[detailed balance with unit sticking on optB88-vdW//rev-vdW-DF2] SiH3CH3 adsorbed on the ScSi (010) face terminated by scandium and silicon (c axis shortest, b axis longest) (remark: the same calculation in rev-vdW-DF2 missed its lab check on binding energies): log10 of the desorption rate constant in s⁻¹ (200 °C) = 4.0, log10 of the desorption rate constant in s⁻¹ (300 °C) = 6.1, log10 of the desorption rate constant in s⁻¹ (400 °C) = 7.5
[ωB97X-D3(BJ)] gaseous ReO3(OH)⁺, doublet, cation of: hydroxotrioxorhenium: highest Hirshfeld spin population on one lone O on the central Re = 0.87, Hirshfeld spin population on the hydroxo ligand = -0.02
[r2SCAN-D4//ωB97X-D3(BJ)] dissociative electron capture by gaseous PtF2 to give PtF⁻ and atomic fluorine (remark: not checked against measurements): thermochemical threshold energy at 0 K = 2.57 eV
[HISS] an interstitial O2 molecule in amorphous In-Ga-Zn oxide (In:Ga:Zn = 1:4:1), at a site beside a void where it rests at charge 0 as a triplet O2 molecule, with O bonded to no metal, and O bonded to no metal (remark: a learned potential made the glass; not checked against measurements, and a related check on crystals missed; one site in one model): transition level below conduction band (0/-2) = 1.13 eV, transition level below conduction band (0/-1) = 1.41 eV, transition level below conduction band (-1/-2) = 0.86 eV
[r2SCAN+rVV10//rev-vdW-DF2] reaction 3 Ir(CH2CHCH2)3(g) + 10 SiH2I2(g) → Ir3Si5(s) + 5 SiI4(g) + 9 CH3CHCH2(g) + 11/2 H2(g) (remark: this method missed its lab check, putting depositions too far uphill): electronic reaction energy = -12.85 eV, reaction free energy with each gas at 1 bar (200 °C) = -16.59 eV, reaction free energy with each gas at 1 bar (300 °C) = -17.44 eV, reaction free energy with each gas at 1 bar (400 °C) = -18.28 eV
[CCSD(T)//ωB97X-D3(BJ)] abstraction reaction SiH3N(CH3)2 + CH3 → SiH2N(CH3)2 + CH4 in the gas phase (remark: the same calculation in ωB97M-V missed its lab check on activation energies): activation enthalpy at 298 K (from separated reactants, doublet path) = 34.8 kJ/mol
[r2SCAN ΔSCF on r2SCAN+rVV10 geometries] hydroxylated (001) surface of anatase TiO2 with 4.7 terminal OH groups per nm², O atom (in ClMoO2; bonded to Mo, and to Ti of the surface) of the adsorbed product of the step O-H* + MoO2Cl2 → O-MoO2Cl* + HCl, adsorbed at a surface density of 0.78 × 10¹⁴ per cm² (remark: not checked against measurements; the real surface's full reconstruction is left out; the product may have lower forms): core-level O 1s binding-energy shift (relative to O bonded to Mo in gaseous MoO2Cl2) = -2.20 eV, initial-state part of the O 1s shift (relative to O bonded to Mo in gaseous MoO2Cl2) = -0.61 eV, final-state (screening) part of the O 1s shift (relative to O bonded to Mo in gaseous MoO2Cl2) = -1.59 eV
[LAK on r2SCAN geometries] low-density non-crystalline InGaZnO4 (mass density 4.75 g/cm³), Ga atom (bonded to 4 O at 1.80 to 1.90 Å), defect-free quenched configuration #6 (remark: such values missed their lab check; a learned potential made the glass): quadrupole coupling C_Q of ⁷¹Ga = -18.2 MHz
[r2SCAN ΔSCF on r2SCAN+rVV10 geometries] HfO2(001) (monoclinic, clean surface), surface Hf atom (bonded to 4 O, and to 2 O of the adsorbate; 0.8 Å below the adsorbate-free surface's top heavy atom) beside reacted acetylacetone (enol) (split into C5H7O2 (on Hf) and H (on O)), adsorbed at a surface density of 0.95 × 10¹⁴ per cm² (remark: its lab check passed, but had no case like this; the surface is metastable, as it has a lower form; its calibration, in a metal, may not carry over; other products may be lower; less sure for a transition metal in a compound): core-level Hf 4f7/2 binding energy (from the vacuum level of the adsorbate-free surface, calibrated to one measured line) = 22.11 eV
[DFT-r2SCAN] P solute at the Σ3 (111)[1-10] STGB in fcc Cu, Cu-site substitution, d = 2.1 Å from the GB plane, GB area per solute 0.66 nm² (remark: this method missed its lab check): segregation energy from a substitutional site in bulk Cu (negative if bound) = -0.01 eV
[LAK on r2SCAN geometries] In-Ga-Zn oxide (amorphous, 3:1:1 metal atomic ratio), In atom (bonded to 5 O; to 6 O without the defect; 2.65 Å from the defect) at an O vacancy (charge +2; the missing O was bonded to 4 In; nearest metals In at 2.4 Å, Ga at 2.4 Å, In at 2.6 Å, In at 2.7 Å and In at 2.7 Å) (remark: such values missed their lab check, which had only other elements; a learned potential made the glass; the structure isn't a minimum in HSE06): quadrupole coupling C_Q of ¹¹⁵In = 202 MHz
[DD-r2SCAN] alpha-quartz SiO2 (P3221), Fe on Si's site, net spin 4 μB at charge 0 and 5 μB at charge -1, in a metastable form at charge -1 (remark: such values missed their lab check): emission width at 0 K (electron capture at charge 0) = 0.68 eV
[ωB97M-V//ωB97X-D3(BJ)] gas-phase dissociation Zr(NH2)2(NMe2)⁺ → Zr(NH2)2⁺ + NMe2 (remark: not checked against measurements): dissociation energy at 0 K = 4.43 eV
[HSE06 on r2SCAN+rVV10 geometries] 2H-phase MoS2 (P63/mmc) with 6.25% substitution of As for S (dopant density 2.3×10²¹ cm⁻³), neutral dopants periodically arranged in the layered bulk, cell fixed to the undoped r2SCAN+rVV10 one, spin-orbit interaction omitted (remark: this method missed its lab check): optical effective mass (undoped host with as many holes in rigid bands) = 0.880 m_e, unscreened plasma energy (undoped host with as many holes in rigid bands) = 1.90 eV
[ωB97M-V/SMD//B3LYP-D4 with 12 explicit outer waters] [Ru(C3H4N2)(OH)(H2O)4]+ (solvent: water), octahedral, singlet, ligand bound by 1 ring N, protonated at ring N; ligand, in any protonation state: pyrazole: total intrinsic atomic orbital charge on the outer waters = 0.13 e
[DFT-HSE06] (-201) twin plane in monoclinic ZrO2 (remark: from thin grains and few k-points, so it can be tenths of an eV off): calculated band gap = 5.33 eV, highest occupied level relative to the bulk valence band maximum = -0.04 eV, lowest empty level relative to the bulk conduction band minimum = 0.00 eV
[PBE0-D3(BJ)//ωB97X-D3(BJ)] formation of the SiF2(NH3)⁺/F⁻ ion pair in electron collisions with free SiF3(NH3) molecules (remark: not checked against measurements): thermochemical threshold energy at 0 K = 8.93 eV
[ωB97M(2)//PBE0-D3(BJ)] gas-phase reaction SbF → Sb + F: bond dissociation enthalpy at 298 K = 400.7 kJ/mol
[B2GP-PLYP-D3(BJ)//ωB97X-D3(BJ)] formation of the SiHI2⁺/Cl⁻ ion pair in electron collisions with free SiHClI2 molecules (remark: not checked against measurements): thermochemical threshold energy at 0 K = 8.20 eV
[HSE06 on r2SCAN+rVV10 geometries] wurtzite AlN with Mg on 8.33% of the cation sites and Zr on 8.33% of the cation sites, stress-free, one quasi-random Al40Mg4Zr4N48 cell, uniform polarization reversal through the layered hexagonal structure: calculated band gap (at the transition state) = 2.98 eV
[ωB97X-D3(BJ)] gaseous ZrCl3(OCH2CF3), name: trichloro(2,2,2-trifluoroethoxo)zirconium: Zr-Cl distance (center to ligand) = 2.326 Å, Zr-O distance = 1.888 Å, Cl-Zr-Cl angle = 110 degrees, smallest Cl-Zr-O angle = 108 degrees, largest Cl-Zr-O angle = 109 degrees
[harmonic transition-state theory on RPBE//rev-vdW-DF2] decomposition of adsorbed Al(C2H5)3 to adsorbed Al(C2H5)2 and adsorbed C2H5 on Al/Ni-terminated NiAl(110): log10 of the backward rate constant in s⁻¹ (300 °C, per site at unit coverages) = 6.8, log10 of the reaction probability per collision from the gas (300 °C) = -9.3
[r2SCAN+rVV10] amorphous Si40C44H60 (SiC:H, [H] = 42 at.%), one He atom, at the limiting aperture of a single model cell, centered 1.22 Å from the closest atom of the undeformed glass, with a nearest contact of 2.04 Å from diffusant He to network H (remark: the glass is a bond-switching model): length of the hop over the barrier = 7.3 Å, largest net move of an atom of the glass in the hop over the barrier = 0.2 Å, barrier of that single hop from its shallower side (at coarser settings) = 0.29 eV, barrier of that single hop from its deeper side (at coarser settings) = 0.31 eV
[r2SCAN+rVV10] otherwise H-covered Si(110), gain peak (mostly the Ge-H stretch of GeH bonded to Si) in the infrared difference spectrum (after less before, reacting groups only, field normal to the surface, 20 cm-1 line width) of the step GeH3* → GeH* + H2(g) (at two bonded surface atoms (Si-GeH3 and Si-H)), 1.3 nm² cell (remark: not checked against measurements; this method's intensities are noisy on Si and Ge, and weak ones by twofold or more; the product may have lower forms): infrared intensity gained (per cell, as that of one line of the same height) = 3.0 km/mol